Computed values

- PtSnCa2O6 (No. 12): TPSSh (remark: doubtful: it includes the strain energy of another functional's geometry) excess enthalpy over a mechanical mixture of Cmcm CaPtO3 and Cmcm CaSnO3 9.583 meV atom⁻¹